Calculated properties

| compound | system | theory | remark | Co-N distance in the transition state (breaking bond) [Å] | magnitude of the transition state's imaginary frequency (rigid slab) [cm-1] | net Bader charge on the adsorbate in the transition state [e] | zero-point correction to the forward barrier [eV] |
|---|---|---|---|---|---|---|---|
| the reaction Co(tmeda)(C2H4)* → Co(C2H4)* + tmeda* on Co(0001) | tmeda: tetramethylethylenediamine | rev-vdW-DF2 | the barrier may be too low, as DFT didn't follow the whole path | 3.00 | 53 | -0.30 | -0.10 |